Computed values

1. otherwise H-covered Si(001)-2×1, band of the scissor of GeH2 bonded to Ge and Si (one mode per cell) at the reacting site after the step Ge2H6(g) → Ge2H5* + H* (at the two atoms of one dimer (bare Si and bare Si)), 2.4 nm² cell: DFT-PBEsol (remark: not checked against measurements; the product may have lower forms) integrated IR absorption intensity per cell, polarised along the surface normal 14 km/mol
2. a-Ga2O3, O atom (bonded to 4 Ga; to 3 Ga without the defect; 2.51 Å from the defect) at interstitial H (charge -1; as H on metal; nearest metals Ga at 1.6 Å, Ga at 1.8 Å, Ga at 3.3 Å, Ga at 3.3 Å and Ga at 3.4 Å): LAK on r2SCAN geometries (remark: such values missed their lab check; a learned potential made the glass; usually not the lowest form at this charge) ¹⁷O quadrupole coupling C_Q (eQV_zz/h) 2.61 MHz
3. single Zn atom adsorbed on monolayer 1T-ZrS2: HSE06+D3(BJ)//r2SCAN+rVV10 (remark: the same calculation in r2SCAN+rVV10 missed its lab check on metal adatoms; the program warned about an electronic state; may depend on the cell and k-mesh) adatom binding energy relative to the free atom (negative = bound) -0.088 eV
4. Co1 Si2 (Fm-3m), (111) cleavage through a layer of substitutional Se on Si sites, CaF2-type structure, Se areal density 2.05 nm⁻² or 1 per 4 in-plane primitive cells, neutral supercell, cut between layers spaced 1.53 Å, Si outermost on both faces: DFT (r2SCAN) rigid separation energy in the large-separation limit 2.771 J m⁻²
5. P21/c monoclinic phase of Hf0.25Zr0.75O2 with Ba dopants at 3.12% of cation sites and charge-neutralizing O vacancies at 1.56% of sites, unstressed, disorder represented by a single Zr24Hf7BaO63 quasirandom cell: r2SCAN+rVV10 (remark: not checked against measurements) mean high-frequency relative permittivity 4.81
6. monoclinic ZrO2, complex formed by a niobium dopant on a zirconium site and a zirconium-site vacancy, lowest formation energy configuration for each q: hybrid DFT (HSE06) (remark: its two charges lie on unlike sites or axes; not checked against measurements) charge-state transition level (4−/3−) referenced to the VBM 4.71 eV, ∂(ε(-3/-4) − E_VBM)/∂P 28 meV/GPa, pressure dependence of the (-3/-4) level depth below E_C, d(E_C − E_T)/dP -31 meV/GPa
7. aqueous conversion of [Hg(C5H7O2)(H2O)3]⁺ (roughly seesaw, singlet, ligand bound by 1 C) to [Hg(C5H7O2)(H2O)]⁺ (linear, singlet, ligand bound by 1 C), balanced by liquid water; ligand, in any protonation state: acetylacetonate: PBE0-D3(BJ)/SMD//B3LYP-D4 with no outer waters (remark: not checked against measurements) change in standard Gibbs free energy at 25 °C -6.3 kJ/mol
8. O interstitial near the amorphous HfO2/amorphous InGa3Zn2O8 interface, depth 2.5 Å in a-HfO2 from interface 1, q = +2: 2 Hf and 1 O neighbours, q = -2: 3 Hf and 1 Zn neighbours: HISS (remark: one site in one model; the defect moves or rebonds away from this site; its depth differs with its charge; the same calculation in HSE06 missed its lab check) effective correlation energy U for defect charge q = +1 -0.51 eV
9. zinc-blende GaAs (F-43m), C on As's site next to Se on As's site, charge 0, atom: Se with 4 Ga at 2.54 to 2.69 Å, part of the defect: r2SCAN ΔSCF (remark: such values missed their lab check, which had only other elements; one k-point can split like atoms by about 0.3 eV) Se 3d BE shift referenced to the selenium-on-arsenic defect with charge +1 -0.34 eV, Se 3d initial-state CLS vs. Se_As (q = +1) -0.34 eV, core-hole screening contribution to the Se 3d binding-energy shift with respect to substitutional Se_As with charge +1 0.00 eV
10. AlH(CH3)2(ads) → Al(CH3)2(ads) + H(ads) on Al3Ti(110) (Al termination, Cl precoverage 10.0 nm⁻²), A = 1.4 nm²: rev-vdW-DF2 (remark: this method missed its lab check on clean surfaces' barriers; the layer has a lower arrangement that the search missed; the barrier may be far too high, as the path may not begin at the reactant's lowest pose; the saddle has no imaginary mode on a rigid slab; the surface itself rearranges; may include a further rebuilding of the surface; it binds differently on the clean surface) difference in gas-referenced transition-state energy between the covered and clean surfaces (covered − clean) 0.14 eV
11. the second transition state in the aqueous cleavage of the Si-O bond of SiH2(GeH3)-OH (a cluster model of SiGe) by acid hydrolysis with H3O⁺, 3 further explicit waters, etchant at 1 mol/L, associative path; at this point: Si-O breaks and H transfer: B3LYP-D4/C-PCM internuclear distance of the scissile Si–O bond to the leaving group 2.578 Å, absolute value of the imaginary frequency 424 cm^-1
12. the aqueous cleavage of the Si-Si bond of SiHF-Si on an edge of a ten-atom cage cut from silicon and capped with H, as on a (100) face (a cluster model of silicon) by OH⁻ with N(CH3)4⁺, 3 further explicit waters, etchant at 1 mol/L, its parts already together, associative path: ωB97M-V/SMD//B3LYP-D4 (remark: this method missed its lab check) Gibbs free energy of association of the separated reactants into the reactant complex at 25 °C 21.0 kJ/mol, ΔG of the first intermediate (adduct) vs. separated reactants at 25 °C -33.7 kJ/mol, ΔG of the second intermediate vs. separated reactants (bond broken, new group bound to the center, 25 °C) -36.4 kJ/mol, Gibbs free energy of TS3 (H transfer) relative to the separated reactants at 25 °C -27.9 kJ/mol, Gibbs free energy of the product complex relative to the separated reactants at 25 °C -111.3 kJ/mol
13. loss of one H atom from adsorbed SiH2 to the Ir(100) surface, leaving SiH* and H*: RPBE//rev-vdW-DF2 (remark: not checked against measurements) reaction energy at infinite separation of the adsorbed species -1.64 eV
14. threefold-coordinated C atom (Si_3≡C•) near the interface of SiO2 on polar 4H-SiC faces, 0.8 Å into the 4H-SiC from interface 2, the C face, (000-1), of 4H-SiC against SiO2, total charge 0, reaction: C-H + HCl → C-Cl + H2: HISS (remark: one path at one site in one model; the products have a lower arrangement; not checked against measurements) product-state energy referenced to the isolated neutral passivated defect and gaseous HCl 5.19 eV
15. bare θ-TaN(0001), ending in Ta, ordered monolayer of the phosphonic acid C4H11O3P (R-PO(OH)2 → RPO3H* + ½ H2, R = butyl): optB88-vdW on rev-vdW-DF2 geometries (remark: not checked against measurements; the uncoated surface has a lower, rebuilt form; a small difference, which magnifies errors; at one density or more, a head's P has sunk onto the metal, so it's no plain phosphonate; at one density or more, a proton has passed between the heads, so the equation gives their average form; at one density or more, a packing that reacted further is lower, so the layer may not last) ΔE per added molecule (3.36 → 3.84 molecules/nm², ΔE < 0 favorable) -6.1 eV
16. Al_Si at the coincidence-site-lattice interface between Si-terminated NiSi2(111) and Ti-terminated TiN(111), one impurity atom per 0.88 nm², near-coincidence match of 7:12 surface cells, in-plane rotation 10.9°, misfit accommodated by straining TiN -2.8% and -2.8%: RPBE (remark: the same calculation in r2SCAN missed its lab check; an idealized interface, with no sites tried inside the TiN; the conductor would break within itself first) Rice-Wang change in cleavage work per impurity atom (negative when embrittling), impurity left on the NiSi2 side of the cleaved interface 0.09 eV
17. Si-N cleavage reaction in silicon nitride wet etching by aqueous HF2⁻ (model cluster SiF3-NHSiF3), 3 added explicit waters, c(etchant) = 1 mol/L, along the associative path: LC-ωPBE-D3(BJ)/SMD//B3LYP-D4 (remark: this method missed its lab check; the change with temperature is unreliable; ωB97M-V's Si-N barriers are far below those from measured etch rates) decadic logarithm of the Eyring–Polanyi rate per bond in s⁻¹ at 80 °C with etchant at 1 mol dm⁻³ 7.1
18. adsorbate-free Ru(0001), band of the skeletal bend at Ru bonded to C and 9 Ru (mixed with the skeletal bend at CH2 bonded to C and three Ru; antisymmetric Ru-C stretch of CH2 bonded to C and three Ru; one mode per cell) at the reacting site before the step Et* → CH2=CH2* + H* (earlier: Et is adsorbed alone), simulation cell of 1.0 nm²: r2SCAN+rVV10 (remark: such values missed their lab check in r2SCAN+rVV10) harmonic normal-mode frequency 314 cm^-1, ω_harm (D in place of H) 268 cm^-1
19. monoclinic (P21/c) Hf0.5Zr0.5O2 with La on 12.5% and Ti on 6.25% of cation sites and compensating vacancies on 3.12% of O sites, unstressed, disorder represented by a single Hf13Zr13La4Ti2O62 quasirandom cell: hybrid DFT (HSE06) (remark: not checked against measurements) calculated E_gap (counting any defect levels) 4.70 eV
20. C1 Nb1 (Fm-3m), germanium dopant on a niobium site: DFT (r2SCAN) (remark: not checked against measurements) solution energy of Ge relative to bulk Ge and bulk Nb 4.79 eV
21. MgZnO2 (Pmc21) with Ce on 12.5% of the Zn sites (2.6×10²¹ cm⁻³), ordered alloy, periodic array of neutral dopants, at the undoped r2SCAN lattice: DFT (r2SCAN) (remark: the same calculation in HSE06 missed its lab check; dopant states pin the Fermi level, so the carrier count is an estimate) [m_opt(SOC) − m_opt(no SOC)]/m_opt(no SOC) for the rigid-band pristine host with the same number of electrons 0.0 %
22. polar orthorhombic (Pca21) Hf0.5Zr0.5O2, film orientation (101), biaxial strain -1%, one Hf16Zr16O64 SQS, switching path: uniform, polar ↔ spacer layer swap: r2SCAN+rVV10 volume per cation site (TS) 34.78 Å3, calculated E_gap (at the transition state) 4.88 eV
23. α-cristobalite SiO2(101) with 4.9 single silanols per nm², adsorbed product of the step O-Ti(C5H5)(NMe2)2* + O3 → O-Ti(NMe2)2(C5H5O3)* (earlier: TiCp(NMe2)3 binds at O-H and loses NMe2 as HNMe2), coverage 0.61 per nm²: r2SCAN on r2SCAN+rVV10 geometries (remark: the product may have lower forms) adsorbate-induced VL shift vs. the surface before adsorption -0.58 eV
24. amorphous In-Ga-Zn-O (In:Ga:Zn = 3:2:1), In atom (bonded to 6 O; 3.37 Å from the defect) at an O vacancy (charge +2; the missing O was bonded to 1 In, 1 Ga and 2 Zn; nearest metals Ga at 2.3 Å, Zn at 2.3 Å, Zn at 2.5 Å, In at 2.6 Å and Zn at 3.1 Å): DFT (r2SCAN) (remark: such values missed their lab check, which had only other elements; a learned potential made the glass) indium-115 quadrupolar coupling C_Q 266 MHz, EFG asymmetry parameter η 0.32
25. hexagonal La2O3 (P-3m1), Y on La's site, charge +1, spin 1/2, about C1 symmetry, nucleus: O with 5 La at 2.77 to 2.85 Å, 1 Y at 2.92 Å and 6 O at 2.96 to 3.14 Å, with the most spin: r2SCAN on HSE06 geometries (remark: in a test radical the isotropic part was over 25% off the all-electron value) isotropic hyperfine interaction with the oxygen-17 nucleus -75.3 MHz, uniaxial hyperfine constant b of the oxygen-17 nucleus (A∥ = a + 2b) -101 MHz
26. silicon dangling bond with two N neighbors and one O neighbor, near the interface between Si(001) and Si2N2O, 3.4 Å into the amorphous Si2N2O from interface 2, total charge 0, reaction: Si• + HF → Si-F + H: hybrid DFT (HSE06) (remark: one path at one site in one model; the released atom ends up bonded, not free; an end point may not be fully relaxed; the path dips below its start; the reactants have a lower arrangement; not checked against measurements) initial-state energy relative to the isolated neutral dangling bond and gas-phase HF 0.36 eV
27. zinc-blende CdTe (F-43m), copper dopant on a cadmium site, M_tot = 1 μ_B at q = 0, M_tot = 0 μ_B at q = -1: DD-r2SCAN + one-dimensional multiphonon theory with HSE06 coupling (remark: from an extrapolated curve; such values missed their lab check badly, and real capture can be far faster) direct multiphonon hole capture cross-section at 300 K, charge state -1 9.1e-16 cm²
28. C1 Zr1 (Fm-3m), silver diffusing interstitially: DFT (r2SCAN) net Bader charge of the Ag atom in the transition state -0.11 e, m_Ag at the TS 0 μ_B, defect relaxation volume in the saddle-point configuration 26.3 Å3, shortest Ag-C interatomic distance at the saddle point 2.00 Å, shortest Ag-Zr interatomic distance at the saddle point 2.28 Å
29. rs-GaN with 12.5 cation% Mg and 4.17 cation% W, unstressed, disorder represented by a single Ga40Mg6W2N48 quasirandom cell: DFT (r2SCAN) (remark: not checked against measurements) a-axis length 4.249 Å
30. near-surface diffusion of B deeper into Ni/Si-terminated NiSi(010), lattice setting b < a < c, 1.7 × 10¹⁴ B atoms/cm², initial state the most stable site at depth ≤ 2.15 Å, final state the most stable site at depth 2.15–4.3 Å: RPBE on rescaled rev-vdW-DF2 geometries (remark: not checked against measurements; a host atom moved far off its site; metastable, as a structure with a displaced host atom lies over 1 eV lower; the saddle leads to a state with a displaced host atom; not the effective barrier, as the route passes a lower minimum that would trap the atom) saddle-point energy relative to the initial site, ZPE not included 0.58 eV
31. AlClI3 on η2-CuAl(001) with mixed Al/Cu termination (cell axes ordered b < c < a): RPBE//rev-vdW-DF2 (remark: the same calculation in rev-vdW-DF2 missed its lab check) formation energy relative to Al(s), HCl(g), HI(g) and H2(g) -5.33 eV
32. monoclinic HfO2 (P21/c), S on O's site next to Sc on Hf's site, in its lowest form at each charge: DD-r2SCAN (remark: not checked against measurements) lowest principal value of the defect elastic dipole, q = +3, Fermi energy at the valence-band maximum (expansion positive) 1.2 eV, second-largest principal value of the elastic dipole tensor P_ij at q = +3 with the Fermi level at the valence band edge (positive sign for expansion) 7.8 eV, highest principal component of the elastic dipole tensor, P_max (charge state +3, Fermi level at the valence band maximum, positive for expansion of the host) 20.0 eV